Simulation summary

Compound & System & Method & Remark & Passivation reaction energy (negative if exothermic) exchanging atoms with H2 molecules (Fermi level at mid-gap of amorphous InGaZnO4) [eV] \\
\hline
H added to a Ga vacancy near the interface of amorphous Al$_{2}$O$_{3}$ on amorphous InGaZnO$_{4}$ & 2.2 Å into the amorphous InGaZnO4 from interface 1 & HSE & one site in one model; includes a wider rearrangement of the stack; the passivant doesn't stay bonded at the defect; its depth differs with its charge; not checked against measurements & -2.35 \\